crystal	theory	shear modulus [GPa]	Young's modulus [GPa]
ε-Hf3N2	r²SCAN	151.5	370